DFT results

Crystal, Symmetry, Functional, Shear modulus [GPa], Young's modulus [GPa]
Ag2InAlTe4, I-4, r²SCAN+rVV10, 15, 41
MgNi2O3, Immm, r2SCAN, 113, 286